We ran r2SCANh on InAlSiO<sub>4</sub> (space group P2<sub>1</sub>/c, #14) and found that its E<sub>form</sub> is -2.7 eV atom⁻¹.